NpRh8 (space group I4/mmm) by Meep, on r²SCAN -> dense-line contrast of the mask 92.3 %, reticle-induced offset in best focus between two pitches 13.8 nm
Nd$_3$Ag$_4$Sn$_4$ (space group #71) by Meep, on r²SCAN -> dense-line contrast of the mask 93.2 %, reticle-induced offset in best focus between two pitches 12.0 nm
Pd$_2$MnSn (space group #225) by Meep, on r²SCAN -> dense-line contrast of the mask 96.7 %, reticle-induced offset in best focus between two pitches 6.4 nm
Ca$_2$AgIn (space group #225) by Meep, on r²SCAN -> dense-line contrast of the mask 94.8 %, reticle-induced offset in best focus between two pitches 12.3 nm
Tm5URu6 (space group No. 71) by Meep, on r²SCAN -> dense-line contrast of the mask 93.9 %, reticle-induced offset in best focus between two pitches 8.3 nm
Y$_2$ScTe$_4$ (space group #12) by Meep, on r²SCAN -> dense-line contrast of the mask 95.9 %, reticle-induced offset in best focus between two pitches 6.3 nm
Y$_2$NiGe (space group #11) by Meep, on r²SCAN -> dense-line contrast of the mask 94.1 %, reticle-induced offset in best focus between two pitches 8.5 nm
BaRhIn$_2$ (space group #63) by Meep, on r²SCAN -> dense-line contrast of the mask 94.4 %, reticle-induced offset in best focus between two pitches 10.6 nm
Fe8Co2Ga (space group C2/m) by Meep, on r²SCAN -> dense-line contrast of the mask 95.6 %, reticle-induced offset in best focus between two pitches 9.4 nm
Ag2AsSe3 (space group Imm2) by Meep, on r²SCAN+rVV10 -> dense-line contrast of the mask 98.8 %, reticle-induced offset in best focus between two pitches 6.3 nm
La2CuIrO6 (space group P21/c) by Meep, on r²SCAN -> dense-line contrast of the mask 99.9 %, reticle-induced offset in best focus between two pitches 15.5 nm
Fe$_{11}$Co$_5$ (space group #123) by Meep, on r²SCAN -> dense-line contrast of the mask 94.1 %, reticle-induced offset in best focus between two pitches 15.4 nm